compound, case, functional, remark, log10(kf/s⁻¹) at 200 °C, log10(kf/s⁻¹) at 300 °C, log10(kf/s⁻¹) at 400 °C, base-10 logarithm of the per-site reverse rate constant in s⁻¹ at 300 °C and unit coverages
CH3OH* → CH3O* + H* on Ir(111) precovered with 13.6 F/nm², surface cell area 1.03 nm², harmonic transition-state theory on rev-vdW-DF2, this method missed its lab check on clean surfaces' barriers, -2.6, 0.3, 2.3, 9.0